The S_Ge–Bi_Ge pair in germanium (Ge) (at the measured lattice, charge 0, spin 1/2, about Cs symmetry, nucleus: Ge with 4 Ge at 2.44 to 2.45 Å, 2.44 Å from the atom with the most spin, mean of 2 alike) was studied in PBEsol on HSE06 geometries (remark: this charge is never the stable one; sensitive to the k-mesh; the isotropic part lacks core polarization), where its ⁷³Ge isotropic HF parameter a equals -19.9 MHz and its uniaxial part (A∥ − A_iso)/2 of the Ge-73 hyperfine tensor equals -2.04 MHz.